Crystal & Symmetry & Case & Method & Result \\
\hline
(100)-oriented Ge3 Pb1 Si2 Sn6 surface & C2, No. 5 & 19.9 Å thin film & RPBE & density of electronic states g(E) within roughly 0.2 eV on either side of the Fermi level 0.176 states/eV per atom \\
Fe3Sn & P63/mmc & (0001) surface, 8.5 Å film & WC & density of electronic states g(E) within roughly 0.2 eV on either side of the Fermi level 0.807 states/eV per atom; spin polarization ratio near the Fermi energy -34.27 %; maximum local spin moment 2.509 μB \\